Calculated properties

Calculations on vacancy-mediated migration of bismuth in hexagonal Ti<sub>3</sub>SiC<sub>2</sub> (P6<sub>3</sub>/mmc) (substitutional on the Si site, paired with V_Si) with optB86b-vdW on r²SCAN geometries (remark: not checked against measurements) yield an impurity–vacancy binding energy (positive if attractive) of 0.13 eV. Calculations on Ir on Ga's site in β-Ga2O3 (C2/m) (charge +2, spin 1, on the Ga site with 6 O at a mean 2.00 Å, about Cs symmetry, nucleus: Ga with 4 O at 1.82 to 1.90 Å, 3.41 Å from the atom with the most spin, mean of 2 alike) with DD-PBE0 on HSE06 geometries (remark: the isotropic part lacks core polarization) yield an isotropic hyperfine parameter a(⁶⁹Ga) of -7.67 MHz and a ⁶⁹Ga anisotropic hyperfine parameter b (A∥ = a + 2b) of 0.84 MHz. With HSE06 on r²SCAN geometries, we obtain for a Ga atom (bonded to 5 O; 2.73 Å from the defect) at interstitial H (charge -1; as H on metal; nearest metals In at 1.7 Å, Ga at 2.7 Å, In at 2.8 Å, Ga at 2.8 Å and Ga at 3.4 Å) in amorphous indium gallium oxide with an atomic In:Ga ratio of 1:1 (remark: such values missed their lab check; a learned potential made the glass; usually not the lowest form at this charge) a C_Q (e²qQ/h) of ⁷¹Ga of 16.5 MHz. With rev-vdW-DF2, we obtain for CH3O adsorbed on Rh(111) precovered with 1.9 (EtCp) per nm² (1.57 nm² cell) a net atoms-in-molecules (AIM) charge of the adsorbate of -0.49 e, an adsorption-induced work function shift Δφ of -0.04 eV and a highest harmonic wavenumber of the adsorbate of 2932 1/cm. With RPBE, we obtain for in-plane diffusion of N in the Σ3 (111)/[1-10] symmetric tilt GB of BCC Mo (remark: the same calculation in r2SCAN missed its lab check) a migration activation energy E<sub>m</sub> of the N interstitial along [1-10] of 1.79 eV and a migration activation energy E<sub>m</sub> of the N interstitial along [11-2] of 1.81 eV. With r²SCAN, we obtain for interstitial Ta in alpha-Al2O3 (R-3c) (net spin 0 μB at charge +3 and 1 μB at charge +2, in a metastable form at charge +2) (remark: one charge is never the lowest (negative U); it has rearranged away from the named sites; from an extrapolated curve; such barriers missed their lab check, and real ones can be far lower) a classical electron trapping barrier from configuration-coordinate potential energy curves, defect charge +3 before capture of 0.45 eV. With PBEsol on HSE06 geometries, we obtain for Au on Si's site next to interstitial Cr in diamond cubic Si (Fd-3m) (charge -1, spin 2, about Cs symmetry, nucleus: Cr with 9 Si at 2.48 to 2.80 Å and 1 Au at 2.59 Å, part of the defect and with the most spin) (remark: transition-metal guests' couplings missed their lab check; not a gapped ground state in this method; sensitive to the k-mesh; rough, as it's sensitive to the k-mesh; the orbital term is left out, and may be large) a ⁵³Cr isotropic hyperfine parameter a of 3.12 MHz and a ⁵³Cr dipolar hyperfine coupling A<sub>dip</sub> (A∥ = A<sub>iso</sub> + 2A_dip) of -1.18 MHz. Calculations on water-induced Ta–O bond scission in aqueous TaO(OH)<sub>2</sub>-OTaO(OH)<sub>2</sub> (a molecular model of Ta<sub>2</sub>O<sub>5</sub>) (no further explicit solvent waters, etchant at 1 M, hydrolysis pathway) with LC-ωPBE-D3(BJ)/SMD//B3LYP-D4 (remark: this method missed its lab check; includes the metal's uptake of water; the metal may hold too few waters; forms with a further bridge, which can be much lower, were left out) yield a ΔG(separated reactants → reactant complex) at 25 °C of -11.6 kJ/mol, a Gibbs energy of the activated complex for tantalum–oxygen bond rupture minus that of the isolated reactants at 25 °C of 37.0 kJ/mol and a Gibbs energy ΔG of the post-reactive complex relative to the reactants at infinite separation (25 °C) of 18.7 kJ/mol. With TASK on r²SCAN geometries, we obtain for InSb (space group F-43m) doped with 4.5×10²⁰ cm⁻³ Te occupying 3.12% of the Sb sublattice (neutral dopants in a periodic supercell, lattice constants fixed at the undoped r2SCAN+rVV10 values, without SOC) (remark: the same calculation in HSE06 missed its lab check; the sampled k-points may miss some valleys) a Fermi energy referenced to the VBM of 1.394 eV, an optical band gap widening of 1.086 eV, an electron optical effective mass of 0.197 m_0 and an unscreened plasma frequency of 1.78 eV. Calculations on the band of the C-C stretch of CH3 bonded to C (the lower in wavenumber of 2 such; one mode per cell) at the reacting site after the step AlMe2(OiPr) → AlMe(OiPr)* + Me* on pristine Ru(0001) (in-plane cell area of 1.0 nm²) with rev-vdW-DF2 (remark: the product may have lower forms) yield an average interatomic distance in the bonds that stretch of 1.521 Å. Calculations on the pre-reaction complex of the gas-phase protolysis WO<sub>2</sub>Cl<sub>2</sub> + CH<sub>3</sub>SH → WO<sub>2</sub>(CH<sub>3</sub>S)Cl + HCl (singlet state) with ωB97X-D3(BJ) yield a H-Cl bond distance (bond that forms during the reaction) of 3.11 Å and a Mayer bond order for the hydrogen–chlorine bond established in the course of the reaction of 0.00. With PBEsol ΔSCF on r²SCAN+rVV10 geometries, we obtain for a Ti atom (bonded to 4 O, and to O of the surface) of intact adsorbed Ti(OMe)4 on Ir(111) surface with a 1/4 ML (2×2) oxygen overlayer in fcc hollow sites (adsorbate coverage of 0.98 per nm²) (remark: not checked against measurements; a bond of the surface opens; less sure for a transition metal in a compound) a core-level Ti 2p3/2 binding-energy shift (relative to Ti bonded to 4 O in gaseous Ti(OMe)4, after adding the adsorbate-free surface's work function) of -0.94 eV. With TASK on r²SCAN geometries, we obtain for Zr-doped GaN (P63mc, 1.39% of Ga sites substituted, 6.1×10²⁰ cm⁻³) (neutral dopants on a regular lattice, r2SCAN cell of the dopant-free crystal, SOC off) (remark: the same calculation in HSE06 missed its lab check) a ΔE<sub>BM</sub> (pristine host, rigid-band model, equal electron density) of 1.070 eV, an electron optical mass (pristine host, rigid-band model, same carrier concentration) of 0.363 m_0 and a ħω_p (unscreened, undoped host in the RBA, equal electron density) of 1.52 eV. Calculations on MgZnO<sub>2</sub> (Pmc21) with 12.5% of the Mg sites occupied by Ga (2.6×10²¹ cm⁻³) (ordered alloy supercell, periodic charge-neutral doping, pristine r2SCAN lattice constants, SOC not included) with LAK on r²SCAN geometries (remark: the same calculation in HSE06 missed its lab check) yield a computed doping-induced band gap change between the host-like band edges of -0.199 eV. Calculations on zinc cluster (n = 3) on a bare TaN(100) substrate in the distorted cubic phase (lowest-energy flat-lying configuration) with GGA-PBEsol (remark: a soft, vacancy-free slab, unlike the real crystal) yield a smallest Zn-Zn separation within the cluster of 2.45 Å, a shortest distance to a surface N atom of 2.42 Å, a total Bader charge of the cluster of -0.22 e, a sum of the Hirshfeld spin moments of the cluster atoms of 0.0 Bohr magnetons and a cluster–support adhesion energy, E<sub>adh</sub> (gas-phase cluster fixed in the adsorbed geometry as reference, positive for binding) of 2.98 eV. Calculations on the reaction Si-C + CH3OH → Si-OCH3 + H-C of one molecule with one Si-C bond in H-containing amorphous SiBCN (8 at.% H, simulated as Si<sub>28</sub>B<sub>24</sub>N<sub>54</sub>C<sub>8</sub>H<sub>10</sub>) (one representative site, d(Si–C) = 1.9 Å, attacked Si bound to 3 N + 1 C, leaving C to 2 B + 2 Si, ∠Si–C–X = 99°, 107°, 119°) with rev-vdW-DF2 on r²SCAN+rVV10 geometries (remark: the same calculation in r2SCAN+rVV10 missed its lab check on reaction energies; the glass is a bond-switching model; this glass's gap and easiest reactions may be those of defects) yield a reaction energy relative to the gas-phase molecule and the pristine glass (negative = exothermic) of 3.99 eV. Calculations on an O atom (bonded to 2 In, 1 Ga and 1 Zn; 3.84 Å from the defect) at interstitial H (charge -1; as H on metal; nearest metals Zn at 1.9 Å, In at 1.9 Å, Zn at 2.1 Å, Zn at 2.2 Å and In at 3.4 Å) in In-Ga-Zn oxide (amorphous, 2:1:3 metal atomic ratio) with r²SCAN (remark: not checked against measurements; a learned potential made the glass; usually not the lowest form at this charge; includes a lasting rearrangement of the glass; without the cell's charged background, about 0.2 eV higher per unit of positive charge; with the core hole its sign may differ) yield an O 1s binding energy shift without final-state effects, relative to the O average in the defect-free film of 0.35 eV and an O 1s binding energy shift in the initial-state approximation, relative to the same atom without the defect of -0.12 eV. With LAK on r²SCAN geometries, we obtain for an O atom (neighbours Zn at 1.92 Å (which has 4 O), Ga at 1.94 Å (4 O), In at 2.24 Å (4 O), In at 2.28 Å (5 O); 3.47 Å from the defect) at an O vacancy holding one H (charge 0; as H on metal; the missing O was bonded to 2 In and 1 Ga; nearest metals In at 2.1 Å, Ga at 2.2 Å, In at 2.4 Å, Zn at 3.8 Å and In at 3.9 Å) in In-Ga-Zn oxide (amorphous, 10:1:1 metal atomic ratio) (remark: not checked against measurements; a learned potential made the glass; it may ionize in a larger cell; this form is never the stable one in HSE06) an oxygen-17 isotropic hyperfine coupling (HFC) of -69.7 MHz, a ¹⁷O hyperfine principal value (smallest in magnitude) of -57.6 MHz, a ¹⁷O hyperfine coupling A<sub>yy</sub> (intermediate-magnitude principal value) of -57.9 MHz and a principal ¹⁷O hyperfine coupling constant of largest magnitude of -93.7 MHz. With r²SCAN, we obtain for an O atom (bonded to 2 In and 1 Zn; to 2 In and 2 Zn without the defect; 3.45 Å from the defect) at an O vacancy (charge +2; the missing O was bonded to 3 In; nearest metals In at 2.1 Å, In at 2.5 Å, In at 2.8 Å, Zn at 3.0 Å and Zn at 3.3 Å) in amorphous indium zinc oxide with an atomic In:Zn ratio of 2:1 (remark: such values missed their lab check; a learned potential made the glass; includes a lasting rearrangement of the glass) a nuclear quadrupole coupling constant C_Q of ¹⁷O of 4.86 MHz and an EFG tensor asymmetry of 0.30. With harmonic transition-state theory on RPBE//rev-vdW-DF2, we obtain for the reaction of adsorbed MoO<sub>2</sub>Br<sub>2</sub> with adsorbed SiCl<sub>3</sub> to adsorbed MoO<sub>2</sub>Br and adsorbed SiBrCl<sub>3</sub> on Mo/Si-terminated tetragonal MoSi<sub>2</sub>(110) a log10(k<sub>f</sub>/s⁻¹) at 200 °C, per site at unit coverages of 4.7, a log10(k<sub>f</sub>/s⁻¹) at 300 °C, per site at unit coverages of 6.2, a log10(k<sub>f</sub>/s⁻¹) at 400 °C, per site at unit coverages of 7.2 and a log₁₀(k_−1/s⁻¹), reverse step, per site with θ = 1 for each reacting adsorbate, T = 300 °C of 9.0. Calculations on the reaction EtCpH* → (EtCp)* + H* on Al/Ru-terminated RuAl(110) (EtCpH: 1-ethylcyclopentadiene) with harmonic transition-state theory on optB88-vdW//rev-vdW-DF2 (remark: the same calculation in rev-vdW-DF2 missed its lab check on barriers) yield a base-10 logarithm of the forward reaction rate constant in s⁻¹ at 200 °C of 7.7, a base-10 logarithm of the forward reaction rate constant in s⁻¹ at 300 °C of 8.6, a base-10 logarithm of the forward reaction rate constant in s⁻¹ at 400 °C of 9.2, a log₁₀(k_−1/s⁻¹), reverse step, per site with θ = 1 for each reacting adsorbate, T = 300 °C of 4.8 and a log10 of the reactive sticking probability at 300 °C of 0.0. Calculations on the aqueous conversion of [Ge(C2H5NO2)(OH)(H2O)]⁺ (trigonal pyramidal, singlet, ligand bound by 1 carboxyl O, protonated at amine N) to [Ge(C2H4NO2)(H2O)]⁺ (trigonal pyramidal, singlet, ligand bound by 1 amine N and 1 carboxyl O) (balanced by liquid water; ligand, in any protonation state: glycinate) with ωB97M-V/SMD//B3LYP-D4 with no outer waters (remark: not checked against measurements) yield a Gibbs energy change under standard-state conditions at 25 °C of 3.0 kJ/mol. Calculations on a short-circuited TiN(111)/ZnO(0001)/TiN(111) capacitor with a wurtzite film and Ti-terminated electrodes (8 cation planes thick, rock-salt TiN strained to fit the film, single domain, at the interface that the polarization points toward) with r²SCAN+rVV10 (remark: not checked against measurements; an interface reacted; the film reconstructed here) yield a number of contacts per unit area between film O and electrode Ti atoms of 19.0 per nm², a length of the shortest contact between oxygen in the film and titanium in the electrode of 1.92 Å, a mean contact distance between the film's oxygen and the electrode's titanium atoms of 1.98 Å, a number of contacts per unit area between film Zn and electrode Ti atoms of 25.3 per nm², a length of the shortest contact between zinc in the film and titanium in the electrode of 2.60 Å and a mean contact distance between the film's zinc and the electrode's titanium atoms of 2.88 Å. With ωB97M-V/C-PCM//B3LYP-D4, we obtain for the oxidation of the In–As bond in the InAs cluster model In(OH)<sub>2</sub>(H<sub>2</sub>O)-AsH<sub>2</sub> by H<sub>2</sub>O<sub>2</sub> in aqueous solution (stepwise oxidation mechanism, 3 additional explicit waters, etchant concentration 1 mol/L) (remark: this method missed its lab check; the change with temperature is unreliable; probably too high, as this functional overestimates saddles with a long O-O bond; the metal has fewer neighbors than in many solids, so may react far more easily than its film; the metal may hold too few waters; ωB97M-V's barriers on metals are below measured ones) a log10(k<sub>Eyring</sub>/s⁻¹) per bond at 80 °C with 1 mol/L etchant of -5.2. With HSE06, we obtain for Sb on Si's site near the interface of SiO2 on Si0.75Ge0.25(001) strained to Si (d = 1.7 Å from interface 1 into a-SiO<sub>2</sub>, local coordination 4 × O) (remark: one site in one model) a spin-only total magnetic moment of the supercell, charge state -1 of 0.00 Bohr magnetons, a length of the shortest bond formed by the Sb atom, with O, charge state -1 of 1.950 Å and an IAO charge of the Sb atom, charge state -1 of 1.55 e. Calculations on a hydrogen–tin defect pair (H<sub>i</sub>–Sn<sub>Ge</sub>) in zincblende Si<sub>0.5</sub>Ge<sub>0.5</sub> (an ordered alloy, charge 0, spin 1/2, about C3v symmetry, nucleus: Si with 1 H at 1.56 Å, 3 Ge at 2.39 Å and 1 Sn at 2.85 Å, 2.85 Å from the atom with the most spin) with HSE06 (remark: this charge is never the stable one; sensitive to the k-mesh; the isotropic part lacks core polarization) yield a ²⁹Si isotropic hf coupling (A<sub>xx</sub> + A<sub>yy</sub> + A<sub>zz</sub>)/3 of 2.91 MHz and a ²⁹Si anisotropic HFCC A<sub>aniso</sub> (A∥ = A<sub>iso</sub> + 2A_aniso) of 1.33 MHz. Calculations on the band of the skeletal bend at Sn bonded to six O (mixed with the Hf-O stretch of O bonded to Hf and three Sn; skeletal bend at Hf bonded to three Cl and three O; one mode per cell) at the reacting site after the step HfCl4 → HfCl3* + Cl* on bare rutile SnO2(110) (1.3 nm² cell) with rev-vdW-DF2 (remark: such values missed their lab check in r2SCAN+rVV10; the product may have lower forms; less sure, as it couples to atoms that were held) yield a harmonic normal-mode frequency of 355 1/cm. Calculations on an F atom (bonded to Si of the surface) of adsorbed atomic F on amorphous SiO<sub>2</sub> surface with OH at an areal density of 4.1 nm⁻² (adsorbate coverage of 0.69 per nm²) with r²SCAN ΔSCF on r²SCAN+rVV10 geometries (remark: not checked against measurements; one small patch, and a learned potential made the glass; the surface is metastable, as it has a lower form; a bond of the surface opens) yield a F 1s core-electron binding energy shift (ΔCEBE) relative to F bound to H in an isolated HF molecule of -1.31 eV, an initial-state contribution to the F 1s core-level shift relative to F bonded to H in gas-phase HF of 0.82 eV and a final-state effect on the F 1s core-electron binding energy shift from F bonded to H in gaseous HF of -2.13 eV. With r²SCAN+rVV10, we obtain for the band of the Hf-O stretch of OH bonded to two Hf (mixed with the antisymmetric Hf-O stretch of O bonded to three Hf and Mo; one mode per cell) at the reacting site after the step O-H* + MoF6 → O-MoF5* + HF on hydroxylated (-111) surface of monoclinic HfO<sub>2</sub> with 2.3 terminal OH/nm² and 2.3 bridging OH/nm² (in-plane cell area of 1.3 nm²) (remark: other bonds also changed, which the equation doesn't show; the product may have lower forms) an average interatomic distance in the bonds that stretch of 2.043 Å and a bond-parallel Cartesian force constant k<sub>∥</sub> between the two bonded atoms of 11.4 eV/Å². Calculations on an O atom (bonded to 2 In and 1 Ga; 3.85 Å from the defect) at interstitial H (charge -1; as a hydroxyl; nearest metals Ga at 2.4 Å, In at 2.5 Å, In at 2.7 Å, In at 2.9 Å and In at 3.0 Å) in amorphous indium gallium oxide with an atomic In:Ga ratio of 2:1 with LAK on r²SCAN geometries (remark: such values missed their lab check; a learned potential made the glass; the structure isn't a minimum in HSE06; it may ionize in a larger cell; metals trap two of the electrons, and in HSE06 such forms are almost never as stable as charge +1) yield a nuclear quadrupole coupling constant C_Q of ¹⁷O of 4.57 MHz. Calculations on an O atom (neighbours Ga at 1.87 Å (which has 4 O), Ga at 1.87 Å (4 O), Zn at 1.97 Å (4 O); 2.53 Å from the defect) at an O vacancy (charge 0; the missing O was bonded to 2 Ga and 1 Zn; nearest metals Ga at 1.4 Å, Ga at 1.6 Å, Zn at 2.3 Å, Ga at 2.8 Å and Ga at 3.2 Å) in amorphous gallium zinc oxide with an atomic Ga:Zn ratio of 5:1 with r²SCAN (remark: such values missed their lab check; a learned potential made the glass) yield a nuclear quadrupole coupling constant C_Q of ¹⁷O of 5.16 MHz and an EFG tensor asymmetry of 0.41. With r²SCAN, we obtain for Ag diffusion along the Cu(111)/N-terminated WC-type TaN(0001) coincidence interface (periodic interface cell with 4:3 surface cells, 30° between the lattices, TaN strain -0.6% × -0.6%) (remark: this method missed its lab check; an idealized interface) a segregation energy from the energetically most favorable site in bulk copper (negative if exothermic) of -0.04 eV.